Simulation summary

PBEsol predicts that the band of the symmetric C-O stretch of O bonded to C and Hf (mixed with the C-C stretch of C bonded to C and two O; one mode per cell) at the reacting site after the step OH* + CF3COOH → O2CCF3* + H2O on hydroxyl-terminated monoclinic HfO2(-111) with 2.3 terminal and 2.3 bridged OH per nm² (1.3 nm² cell) (remark: such values missed their lab check in r2SCAN+rVV10; the product may have lower forms) has a harmonic wavenumber of 1429 cm-1.

r2SCAN+rVV10 gives the band of the skeletal bend at C bonded to three C and Ru (mixed with the C-C stretch of CH2 bonded to two C; rock of CH3 bonded to C; the higher in wavenumber of 2 such; one mode per cell) at the reacting site after the step O-H* + Ru(EtCp)2 → O-Ru(EtCp)* + EtCpH on (0001)-oriented α-Al2O3 with a hydroxylated surface (15.3 bridging OH sites/nm²) (1.4 nm² cell) (remark: such values missed their lab check in r2SCAN+rVV10; the product may have lower forms) a harmonic wavenumber of 629 cm-1 and a harmonic wavenumber with D in place of H of 562 cm-1.

r2SCAN+rVV10 gives the band of the antisymmetric C-H stretch of CH3 bonded to N (mixed with the antisymmetric C-H stretch of CH3 bonded to C; the higher in wavenumber of 2 such; 2 modes per cell) at the reacting site before the step (O)2Hf(NEtMe)2* + H2O → (O)2Hf(NEtMe)(OH)* + HNEtMe (earlier: Hf(NEtMe)4 binds at O-H and loses NEtMe as HNEtMe, then the grafted group loses NEtMe as HNEtMe to another O-H) on amorphous SiO2 surface carrying 4.1 × 10¹⁴ OH/cm² (1.5 nm² cell) (remark: such values missed their lab check in r2SCAN+rVV10; one small patch, and a learned potential made the glass) a harmonic wavenumber (intensity-weighted mean) of 3095 cm-1, an anharmonic wavenumber (Morse estimate) of 2961 cm-1 and a harmonic wavenumber with D in place of H of 2289 cm-1.

r2SCAN gives the Si-Sc pair (Si_Ga–Sc_Ga) in gallium(III) nitride (charge +1, C1 symmetry, local vibrational mode: the 2nd highest of 7, mainly a stretch of N-Si) a harmonic wavenumber of 790 cm-1, a harmonic wavenumber (³⁰Si in place of ²⁸Si at the defect's Si) of 784 cm-1 and a harmonic wavenumber (¹⁵N in place of ¹⁴N at an N 1.77 Å from the defect's Si) of 776 cm-1.

HSE06 at r2SCAN's lattice predicts that P on C's site next to Si on C's site in 4H-SiC [P63mc] (4H polytype, charge +1, Cs symmetry, local vibrational mode: the 3rd highest of 3, mainly a stretch of Si-Si, in a phonon gap) (remark: its lab check passed, but had no case like this) has a harmonic wavenumber of 659 cm-1.

r2SCAN+rVV10 predicts that the band of the umbrella of CH3 bonded to C (2 modes per cell) at the reacting site after the step AlMe2(OiPr) → AlMe(OiPr)* + Me* on bare Mo(110) (1.1 nm² cell) (remark: such values missed their lab check in r2SCAN+rVV10; the product may have lower forms) has a harmonic wavenumber (intensity-weighted mean) of 1392 cm-1.

HSE06-D3(BJ) gives the band of the Ru-C stretch of CH bonded to two C and Ru (2 modes per cell) at the reacting site after the step N-H* + RuCp2 → N-Ru(C5H5)* + CpH on (0001) face of beta-Si3N4 carrying 6.0 NH2 sites and 6.0 NH sites per nm² (1.5 nm² cell) (remark: such values missed their lab check in r2SCAN+rVV10; the product may have lower forms; less sure, as it couples to atoms that were held) a harmonic wavenumber (intensity-weighted mean) of 456 cm-1.

PBEsol gives the band of the scissor of NH2 bonded to Si (2 modes per cell) at the reacting site before the step N-H* + Hf(NEtMe)4 → N-Hf(NEtMe)3* + HNEtMe on Si(100)-(2×1) surface made up of H–Si–Si–NH2 dimers with all NH2 groups on one side of the row (1.2 nm² cell) a harmonic wavenumber (intensity-weighted mean) of 1502 cm-1.

r2SCAN+rVV10 predicts that the band of the symmetric Mo-O stretch of O bonded to Mo and two Ti (mixed with the Mo-O stretch of O bonded to Mo and Ti; one mode per cell) at the reacting site after the step MoO2Cl2 → MoO2Cl* + Cl* on bare rutile TiO2(110) (1.1 nm² cell) (remark: such values missed their lab check in r2SCAN+rVV10; the product may have lower forms; less sure, as it couples to atoms that were held) has a harmonic wavenumber of 662 cm-1.

r2SCAN+rVV10 gives the band of the umbrella of CH3 bonded to In (2 modes per cell) at the reacting site after the step InMe3 → InMe2* + Me* on bare Rh(111) (1.0 nm² cell) (remark: such values missed their lab check in r2SCAN+rVV10; the product may have lower forms) a harmonic wavenumber (intensity-weighted mean) of 1120 cm-1 and a harmonic wavenumber with D in place of H of 861 cm-1.

r2SCAN gives the Zn-N pair (Zn_In–N_O) in bixbyite indium sesquioxide (charge +4, C1 symmetry, local vibrational mode: the 4th highest of 4 found about its light atoms, in a phonon gap) (remark: its lab check passed, but had no case like this; the defect has a further local mode, which wasn't calculated) a harmonic wavenumber of 278 cm-1 and a harmonic wavenumber (¹⁵N in place of ¹⁴N at the defect's N) of 277 cm-1.

PBEsol at r2SCAN's lattice predicts that the Al-Al pair (Al_Y–Al_Y) in cubic yttrium(III) oxide [No. 206] (charge 0, C1 symmetry, local vibrational mode: the 3rd highest of 3, mostly of atoms other than the defect's Al and Al) (remark: its lab check passed, but had no case like this; the structure may be metastable in r2SCAN; may lie within the host's longitudinal optical band) has a harmonic wavenumber of 608 cm-1.

r2SCAN+rVV10 predicts that the band of the Si-O stretch of O bonded to Ga and Si (mixed with the Ga-O stretch of O bonded to Ga and Si; one mode per cell) at the reacting site before the step O-SiH3* + H2O → O-SiH2(OH)* + H2 (earlier: SiH3(NiPr2) binds at O-H and loses NiPr2 as HNiPr2) on amorphous InGaZnO4 with 6.9 OH per nm² (1.2 nm² cell) (remark: such values missed their lab check in r2SCAN+rVV10; one small patch, and a learned potential made the glass) has a harmonic wavenumber of 1018 cm-1 and a harmonic wavenumber with D in place of H of 1008 cm-1.

PBEsol gives the band of the skeletal bend at CH bonded to two C and Pt (mixed with the skeletal bend at C bonded to three C and Pt; the lower in wavenumber of 2 such; one mode per cell) at the reacting site after the step Pt(MeCp)Me3 → Pt(MeCp)Me2* + Me* on O/Ru(0001) at θ = 1/4 ML, hcp hollow sites, (2×2) (1.0 nm² cell) (remark: such values missed their lab check in r2SCAN+rVV10; the product may have lower forms) a harmonic wavenumber of 299 cm-1.

rev-vdW-DF2 predicts that the band of the scissor of CH2 bonded to C and Ir (mixed with the antisymmetric deformation of CH3 bonded to C; one mode per cell) at the reacting site before the step Et* + H* → C2H6 (earlier: C2H6 dissociates at a bond to H) on Ir(111) with no preadsorbed species (1.0 nm² cell) (remark: such values missed their lab check in r2SCAN+rVV10) has a harmonic wavenumber of 1385 cm-1.

HSE06 at r2SCAN's lattice predicts that the vacancy-Si pair (V_As–Si_As) in gallium(III) arsenide (charge 0, C1 symmetry, local vibrational mode: the 3rd highest of 3, mainly a stretch of Ga-Si) has a harmonic wavenumber (64-site cell, one k-point) of 354 cm-1.